Computed values

HSE06 on r²SCAN geometries predicts that a Zn atom (neighbours O at 1.86, 1.94, 2.08 and 2.11 Å; nearest metal In at 3.02 Å; 2.69 Å from the defect) at an O vacancy (charge +2; the missing O was bonded to 1 In, 1 Ga and 1 Zn; nearest metals In at 2.6 Å, Zn at 2.7 Å, Zn at 2.8 Å, Ga at 2.9 Å and In at 3.1 Å) in InGaZnO$_{4}$ quenched into the amorphous state at 270 K ps⁻¹ (remark: such values missed their lab check; a learned potential made the glass; includes a lasting rearrangement of the glass) has a C_Q(⁶⁷Zn) of 44.6 MHz and an EFG asymmetry parameter η of 0.69.

rev-vdW-DF2 gives the reaction Al(N(CH3)2)* + H* → Al* + HN(CH3)2* on Al-terminated γ-TiAl(110) an Al-N separation at the saddle point for the dissociating bond of 3.05 Å, a N-H separation at the saddle point for the nascent bond of 1.58 Å, a magnitude of the imaginary vibrational wavenumber at the saddle point, slab kept rigid of 1084 cm⁻¹, a net Bader charge on the adsorbate in the activated complex of -0.61 e and a ΔZPE‡ (forward) of -0.08 eV.

r2SCAN predicts that interstitially incorporated H close to where the HfO$_{2}$/SiO$_{2}$ stack meets a strained Si$_{0.75}$Ge$_{0.25}$(001) layer pseudomorphic to Si (interface 4: Si$_{0.75}$Ge$_{0.25}$(001)/SiO$_{2}$, lower Si$_{0.75}$Ge$_{0.25}$ face, 0.5 Å into Si$_{0.75}$Ge$_{0.25}$, coordination: 1 Si (q = +1), 1 Si (q = -1)) (remark: one site in one model; the same calculation in HSE06 missed its lab check) has a disproportionation energy U_eff for 2 D^q → D^(q+1) + D^(q−1), q = 0 of -0.35 eV.

harmonic transition-state theory on optB88-vdW//rev-vdW-DF2 gives the reaction CCHCC* → CHC* + C2* on W(110) (remark: the same calculation in rev-vdW-DF2 missed its lab check on barriers) a 200 °C forward rate constant, log10(k/s⁻¹) of 9.8, a 300 °C forward rate constant, log10(k/s⁻¹) of 10.4, a 400 °C forward rate constant, log10(k/s⁻¹) of 10.7 and a common logarithm of the rate constant of the back reaction in s⁻¹ per site, at 300 °C and unit coverages of -0.9.

ωB97M-V//ωB97X-D3(BJ) predicts that the gas-phase dissociation ZnEtPh → ZnEt + Ph (remark: not checked against measurements) has a bond cleavage energy at 0 K of 3.50 eV.

r²SCAN with HSE06 band edges predicts that a Cl$_{\mathrm{i}}$ center in zinc-blende CdS (remark: a lower state may be missing) has a ZPL for capture of a valence-band hole (initial charge state -1) of 1.14 eV, a lattice reorganization energy λ (h⁺ capture, initial q = -1) of 0.60 eV and a full width at half maximum of the emission band at 300 K for hole capture at charge -1 of 0.42 eV.

PBEsol on r²SCAN geometries gives a primary C recoil in SiC [F-43m] (PKA coordinated by 4 Si, 184-atom supercell, 0 K, recoil direction [0.32 -0.48 1], 26° from the direction to a bonded neighbor, impact parameter 0.8 Å with the Si atom 1.7 Å ahead, single trajectory, PKA energy 39.1 eV) (remark: not checked against measurements) a highest potential energy of any trajectory frame, referenced to the ideal crystal of 26.69 eV.

ωB97M-V//ωB97X-D3(BJ) gives the reactant-side complex (gas-phase ligand exchange, PtCl2(CO)2 + AlI3 → PtClI(CO)2 + AlClI2) (singlet state) (remark: not checked against measurements) a 298 K enthalpy referenced to the isolated reactants of -80.9 kJ/mol.